At the HSE06 on r²SCAN geometries level, an O atom (bonded to 1 Ga and 2 Zn; 2.89 Å from the defect) at an O vacancy holding one H (charge +1; as H on metal; the missing O was bonded to 2 Ga and 1 Zn; nearest metals Ga at 1.8 Å, Zn at 1.9 Å, Zn at 2.5 Å, Ga at 3.2 Å and Zn at 3.6 Å) in amorphous Ga-Zn oxide (Ga:Zn = 1:2) (remark: such values missed their lab check; a learned potential made the glass; includes a lasting rearrangement of the glass) shows a ¹⁷O quadrupolar coupling constant C_Q of 5.28 MHz.
At the transition-state theory on rev-vdW-DF2//r²SCAN+rVV10 (no better than guessing on published processes) level, the initial uptake of bis(ethylcyclopentadienyl)ruthenium after the inhibitor (dimethylamino)dimethyl(3,3,3-trifluoropropyl)silane (100 Pa; a layer with a one-molecule gap in each cell wherever it stays, which leaves SiOCH with none) on bare Cu(111) versus methylated amorphous SiO2 (a model of SiOCH), with 2.8 Si-CH3 and 1.4 OH per nm² (precursor at 10 Pa) (remark: this method missed its lab check on sticking probabilities; first steps on ideal surfaces, not a film's selectivity; one patch of a glass that a learned potential made; the limits are for a further step that takes 1 s or no time; the slab may have a lower form; this approach missed its lab check on selectivity; uptake on Cu(111) may be too high; uptake on SiOCH may be too high) shows a lower limit of log10 of the uptake-rate ratio Cu(111)/SiOCH at 150 °C of 12.1, a lower limit of log10 of the uptake-rate ratio Cu(111)/SiOCH at 250 °C of 11.2, a lower limit of log10 of the uptake-rate ratio Cu(111)/SiOCH at 350 °C of 8.9, an upper limit of the log10 uptake-rate ratio Cu(111)/SiOCH at 150 °C of 17.2, an upper limit of the log10 uptake-rate ratio Cu(111)/SiOCH at 250 °C of 13.0 and an upper limit of the log10 uptake-rate ratio Cu(111)/SiOCH at 350 °C of 10.4.
According to rev-vdW-DF2, the reaction Ni(tmeda)Cl2(g) + 2 Al(C2H5)3(g) → Ni(s) + 2 Al(C2H5)2Cl(g) + tmeda(g) + C2H4(g) + C2H6(g) (tmeda: tetramethylethylenediamine) (remark: this method missed its lab check, putting depositions too far uphill) has a ΔE_elec of reaction of -1.64 eV, a ΔG at 200 °C with each gas at 1 bar of -3.29 eV, a ΔG at 300 °C with each gas at 1 bar of -3.61 eV and a ΔG at 400 °C with each gas at 1 bar of -3.92 eV.
At the DFT-HSE06 level, Gd replacing In in zinc-blende InP shows an only stable charge state of 0.00 e.
At the ωB97X-D3(BJ) level, gaseous Zn(NH2)⁺ (singlet, cation of: amidozinc) shows a net Hirshfeld charge on the Zn atom of 0.99 e and a Hirshfeld charge of the amido ligand of 0.01 e.
At the PBEsol ΔSCF on r²SCAN+rVV10 geometries level, an O atom (bonded to H and C) of gaseous isopropanol (iPrOH) (isolated molecule) shows an O 1s BE (vs. E_vac, one-point calibration to experiment) of 538.56 eV and a ΔEB(O 1s) relative to O bound to 2 H in H2O(g) of -1.34 eV.
According to transition-state theory on optB88-vdW//r²SCAN+rVV10, bis(tert-butylimido)bis(dimethylamido)molybdenum adsorbed on a full inhibitor layer of butylphosphonic acid (bound by BuPO3H2 → PC4H10O3* + ½ H2; 5.4 per nm²) on clean tungsten (110) surface (1.48 nm² cell) (remark: not checked against measurements; the reference layer relaxed to a lower form; with estimated vibrations) has a log10 k_des (k_des in s⁻¹) for desorption of the intact molecule at 150 °C of 9.3, a log10 k_des (k_des in s⁻¹) for desorption of the intact molecule at 250 °C of 11.3 and a log10 k_des (k_des in s⁻¹) for desorption of the intact molecule at 350 °C of 12.6.
At the r²SCAN+rVV10 level, wurtzite AlN, 180° domain wall, (21-30) wall plane (an IDB* with a kink every 2½ cells, whose step moves those kinks, at +3% biaxial strain across the polar axis) shows a ⟨d(Al)⟩ in the domain interior of 1.918 Å, a lav(Al), domain wall of 1.914 Å and a mean bond length lav of Al at the top of the barrier to domain-wall motion of 1.921 Å.